Calculations on SiFCH3(ads) → CH3(ads) + SiF(ads) on Si-terminated t-WSi2(112) with harmonic transition-state theory on optB88-vdW//rev-vdW-DF2 (remark: the same calculation in rev-vdW-DF2 missed its lab check on barriers) yield a log10(k_f/s⁻¹) at 200 °C of -1.4, a log10(k_f/s⁻¹) at 300 °C of 1.1 and a log10(k_f/s⁻¹) at 400 °C of 2.8.

Calculations on the loss of one H atom from adsorbed CH3CH2NHCH3 to the Ru(0001) surface, leaving CH3CHNHCH3* and H* with harmonic transition-state theory on RPBE//rev-vdW-DF2 yield a log10(k_f/s⁻¹) at 200 °C of 7.0, a log10(k_f/s⁻¹) at 300 °C of 8.1, a log10(k_f/s⁻¹) at 400 °C of 8.8, a base-10 logarithm of the per-site reverse rate constant in s⁻¹ at 300 °C and unit coverages of 6.3 and a log10 of the probability of reaction per surface impingement from the gas at 300 °C of -7.7.

Calculations on the loss of one H atom from adsorbed CHOH to the Mo(321) surface, leaving COH* and H* with harmonic transition-state theory on r2SCAN+rVV10//rev-vdW-DF2 (remark: the same calculation in rev-vdW-DF2 missed its lab check on barriers) yield a log10(k_f/s⁻¹) at 200 °C of 11.8, a log10(k_f/s⁻¹) at 300 °C of 12.1, a log10(k_f/s⁻¹) at 400 °C of 12.3 and a base-10 logarithm of the per-site reverse rate constant in s⁻¹ at 300 °C and unit coverages of 3.1.

Calculations on the conversion of adsorbed N(CH3)2 and adsorbed oxygen into adsorbed CH3NCH2 and adsorbed OH on Cu(111) with harmonic transition-state theory on rev-vdW-DF2 (remark: this method missed its lab check on barriers) yield a 200 °C forward rate constant per site at unit coverages, log10(k/s⁻¹) of 6.5, a 300 °C forward rate constant per site at unit coverages, log10(k/s⁻¹) of 7.7, a 400 °C forward rate constant per site at unit coverages, log10(k/s⁻¹) of 8.6 and a base-10 logarithm of the per-site reverse rate constant in s⁻¹ at 300 °C and unit coverages of 2.9.

Calculations on the bond-breaking step RhCl2* → RhCl* + Cl* on chlorine-precovered rhodium (211), 3.7 Cl nm⁻² (periodic surface cell of 1.07 square nanometres) with harmonic transition-state theory on r2SCAN+rVV10//rev-vdW-DF2 (remark: the same calculation in rev-vdW-DF2 missed its lab check on clean surfaces' barriers; the slab's lower magnetic state isn't used) yield a log10(k_f/s⁻¹) at 200 °C of 9.7, a log10(k_f/s⁻¹) at 300 °C of 10.2, a log10(k_f/s⁻¹) at 400 °C of 10.6 and a base-10 logarithm of the per-site reverse rate constant in s⁻¹ at 300 °C and unit coverages of 10.2.

With harmonic transition-state theory on optB88-vdW//rev-vdW-DF2, we obtain for Me-amd* + SiCl* formation from SiClN(C(CH3)(NCH3))(CH3)* on (110)-oriented, Ru/Si-terminated RuSi in its CsCl-type phase (Me-amd: N,N'-dimethylacetamidinate) (remark: the same calculation in rev-vdW-DF2 missed its lab check on barriers) a log10(k_f/s⁻¹) at 200 °C of 7.0, a log10(k_f/s⁻¹) at 300 °C of 8.0, a log10(k_f/s⁻¹) at 400 °C of 8.7 and a base-10 logarithm of the per-site reverse rate constant in s⁻¹ at 300 °C and unit coverages of 11.6.

Calculations on the conversion of adsorbed CH2CHCH2 and adsorbed oxygen into adsorbed CH2CHCH and adsorbed OH on Ir(211) with harmonic transition-state theory on optB88-vdW//rev-vdW-DF2 (remark: the same calculation in rev-vdW-DF2 missed its lab check on barriers) yield a 200 °C forward rate constant per site at unit coverages, log10(k/s⁻¹) of -4.7, a 300 °C forward rate constant per site at unit coverages, log10(k/s⁻¹) of -1.6, a 400 °C forward rate constant per site at unit coverages, log10(k/s⁻¹) of 0.5 and a base-10 logarithm of the per-site reverse rate constant in s⁻¹ at 300 °C and unit coverages of 0.9.

Calculations on the reaction P2* → 2 P* on Al-terminated θ-CuAl2(001) with harmonic transition-state theory on optB88-vdW//rev-vdW-DF2 (remark: the same calculation in rev-vdW-DF2 missed its lab check on barriers; the surface itself rearranges) yield a log10(k_f/s⁻¹) at 200 °C of 9.6, a log10(k_f/s⁻¹) at 300 °C of 10.1 and a log10(k_f/s⁻¹) at 400 °C of 10.5.